Calculated properties

SrY2GeN4 in Cmcm | r²SCAN shifted to the HSE06 gap | theoretical onset above band gap: 0.49 eV | onset of direct absorption at 10 per μm: 3.38 eV | direct absorption at 589 nm: 0.00 per μm | efficiency of an ideal solar cell 0.5 μm thick by direct absorption: 9.8 %
Al₅Sb₃Se₃ in Pmm2, #25 | r²SCAN+rVV10 shifted to the HSE06 gap | theoretical onset above band gap: 0.87 eV | onset of direct absorption at 10 per μm: 3.28 eV | direct absorption at 589 nm: 0.26 per μm | efficiency of an ideal solar cell 0.5 μm thick by direct absorption: 11.6 %